Calculated properties

compound  system  theory  remark  result
GaN/Al0.5Ti0.5O1.07N0.46 interface  -  dielectric-dependent PBE0  a learned potential made the glass  calculated band gap of the dielectric 4.099 eV
fcc Co(100) grown on cubic FeS2(100)  -  r2SCAN+rVV10  -  smallest cross-interface atomic separation 2.20 angstrom; interfacial dipole 0.01 eV
hexagonal AuSn(0001) contact on M-GdNbO4(010)  -  r2SCAN+rVV10 with HSE06 band edges  this method failed a lab check: a barrier's change between two metals on one substrate; 4f levels left out  n-type barrier height 1.07 eV; p-type barrier height 4.12 eV
tetragonal AlInAs2(001) [zincblende (100)] grown on rhombohedral GeTe(11-20)  -  r2SCAN+rVV10  -  work of separation 0.92 J m-2; smallest cross-interface atomic separation 2.42 angstrom; interfacial dipole -0.68 eV
fluorite-structured BaF2(111)–Zr(0001) interface  -  r2SCAN+rVV10 with HSE06 band edges  -  n-type barrier height 1.95 eV
WSTe on ZrS2  -  r2SCAN+rVV10 with HSE06 band edges  unreliable, as it has next to no gap; this method failed a lab check: barrier for holes  E_v(ZrS2) - E_v(WSTe) -1.777 eV
orthorhombic MgGeN2(010) grown on hexagonal MoSe2(0001)  -  r2SCAN+rVV10  -  work of separation 0.36 J m-2; smallest cross-interface atomic separation 3.19 angstrom; interfacial dipole -0.07 eV
Ge in place of Si at the interface of CoSi2(001) on Si(001), sevenfold  1.69×10¹⁴ per cm²  r²SCAN  an idealized interface; this method failed its lab check  electron injection barrier at the contact 0.48 eV; p-type Schottky barrier height 0.29 eV
Pt3Ru on ZrO2  -  r²SCAN  a learned potential made the glass; this method failed a lab check: effective work function on HfO₂  metal gate effective work function 4.908 eV
TaN(100)/1L-GaS contact  -  r2SCAN+rVV10  the sheet didn't stay whole  unrelaxed work of separation W_sep 2.028 J m-2; interface distance d 2.554 angstrom; work function Φ of the contact 3.096 eV; vacuum level shift on adding the 2D layer 1.177 eV
CuGa2/AlSb(001) interface  -  r²SCAN  -  specific interface energy γ_i 0.79 J m-2
SbSr on HfO2  -  r²SCAN  a learned potential made the glass  electrode work function (WF) after interface cleavage 2.742 eV; unrelaxed work of separation 1.978 J m-2
PbSnO3/KTaO3 on KTaO3(001)  -  a dielectric-dependent hybrid + spin-orbit coupling  -  E_v(PbSnO3) - E_v(KTaO3) 0.569 eV; calculated E_g(PbSnO3) 3.183 eV; calculated E_g(KTaO3) 3.775 eV
cubic HfB12(100) contact on tetragonal Ba2OTe(001)  -  r2SCAN+rVV10 with HSE06 band edges  this method failed a lab check: a barrier's change between two metals on one substrate  n-type barrier height 0.63 eV; p-type barrier height 1.78 eV
rhombohedral perovskite-structured LaAlO3(11−20)–Ag(001) interface  -  r2SCAN+rVV10  -  interface spacing 2.02 angstrom
monoclinic Bi2O3(010) grown on cubic LaAlO3(110)  -  r2SCAN+rVV10  -  work of separation 0.81 J m-2; smallest cross-interface atomic separation 1.89 angstrom; interfacial dipole -1.07 eV
GaN/NbYO4 interface  -  r2SCAN with hybrid band edges  a learned potential made the glass; this method failed a lab check: barrier for electrons  ΔE_c (barrier for electrons) 0.962 eV
tetragonal ZnSnP2(101) grown on tetragonal ZnGeAs2(101), lattice match 3  -  r2SCAN+rVV10  -  work of separation 1.86 J m-2; min. cross-interface atomic distance 2.34 angstrom; interfacial dipole 0.06 eV
tetragonal PdS(101) grown on cubic HfPdSn(110)  -  r2SCAN+rVV10  -  work of separation 2.92 J m-2; smallest cross-interface atomic separation 2.43 angstrom; interfacial dipole 0.88 eV
Fd-3m MgSc2S4(110) on Pca21 ZrO2(110)  -  r2SCAN+rVV10  -  work of separation 1.34 J m-2; smallest cross-interface atomic separation 2.06 angstrom; interfacial dipole 1.59 eV
V3Pt on ZnS(110)  -  r2SCAN with HSE06 band edges  this method failed its lab check  n-type barrier height 1.04 eV; p-type barrier height 2.32 eV
Ca on amorphous HfO2  -  r²SCAN  a learned potential made the glass; this method failed a lab check: effective work function on HfO₂  metal gate effective work function 3.220 eV
HfMo2/BP(001) interface  -  r2SCAN with HSE06 band edges  this method failed its lab check  n-type barrier height 0.97 eV; p-type barrier height 0.98 eV
Ta(110) on ScN(001) (rock salt structure)  -  r2SCAN+rVV10 with HSE06 band edges  -  n-type barrier height -0.50 eV
Au(111) on Li2O(110) (antifluorite structure)  -  r2SCAN+rVV10  -  interface spacing 2.37 angstrom
largely disordered ScTa on HfO2  -  r²SCAN  a learned potential made the glass  electrode work function (WF) after interface cleavage 3.435 eV; unrelaxed work of separation 4.105 J m-2
Sn-terminated 211 MAX-structured Zr2SnC(0001)–Na(110) interface  -  r2SCAN+rVV10  -  work of separation 1.65 J m-2; work of adhesion (capped at twice the metal surface energy) 0.53 J m-2; Young contact angle θ_Y 0 deg; interface spacing 2.53 angstrom
BaHf0.5Ti0.5O3/SrSnO3 heterojunction, pseudomorphic on KNbO3(001)  -  a dielectric-dependent hybrid + spin-orbit coupling  this method failed a lab check: barrier for electrons  E_c(SrSnO3) - E_c(BaHf0.5Ti0.5O3) -0.345 eV
CoSn2 on SiGe(001)  -  r²SCAN  -  specific interface energy γ_i 0.76 J m-2
cubic HfO2(111)/cubic GeTe(100) interface  -  r2SCAN+rVV10 with HSE06 band edges  -  E_v(HfO2) - E_v(GeTe) -3.97 eV; E_c(HfO2) - E_c(GeTe) 1.18 eV
V-terminated 211 MAX-structured V2AlC(0001)–RuAl(110) interface  -  r2SCAN+rVV10  -  interface spacing 2.24 angstrom
tetragonal Zr2Si(101) grown on hexagonal Be(10-10)  -  r2SCAN+rVV10  -  work of separation 2.90 J m-2; smallest cross-interface atomic separation 2.28 angstrom; contact potential difference V_CPD -1.16 eV